2H-tungsten disulfide (P63/mmc, #194), Sb atom occupying a W lattice site by r2SCAN+rVV10 with HSE06 band edges (remark: a charge may not be stable; this method missed its lab check) => lowest value of q among the stable charge states -2 e